Computed values

Q: What does r²SCAN+rVV10 give for amorphous HfO$_2$–SiO$_2$–Al$_2$O$_3$ (60.8 mol% HfO$_2$, 28.7 mol% SiO$_2$, 10.5 mol% Al$_2$O$_3$) (remark: a learned potential made the glass; this method failed its lab check; its conductivities tend to be low)?
A: The AF thermal conductivity at 600 K is 0.857 W/mK.

Task: estimate the r²SCAN+rVV10 result for amorphous In64Sn36 oxide (remark: a learned potential made the glass; this method failed its lab check; its conductivities tend to be low).
Answer: AF thermal conductivity at 100 K 0.439 W/mK, AF thermal conductivity at 150 K 0.579 W/mK, AF thermal conductivity at 200 K 0.676 W/mK, AF thermal conductivity at 250 K 0.744 W/mK, AF thermal conductivity at 400 K 0.848 W/mK and AF thermal conductivity at 500 K 0.879 W/mK

Q: What does r²SCAN+rVV10 give for amorphous Ge$_{27}$As$_{38}$Se$_{35}$ (at.%) (remark: a learned potential made the glass; this method failed its lab check; its conductivities tend to be low)?
A: The AF thermal conductivity at 100 K is 0.148 W/mK, the AF thermal conductivity at 150 K is 0.159 W/mK, the AF thermal conductivity at 200 K is 0.163 W/mK, the AF thermal conductivity at 250 K is 0.166 W/mK, the AF thermal conductivity at 400 K is 0.168 W/mK and the AF thermal conductivity at 500 K is 0.169 W/mK.

Task: estimate the r²SCAN+rVV10 result for amorphous SnO$_2$-ZnO-In$_2$O$_3$ (molar ratio 50.3:42.8:7) (remark: a learned potential made the glass; this method failed its lab check; its conductivities tend to be low).
Answer: AF thermal conductivity at 600 K 0.892 W/mK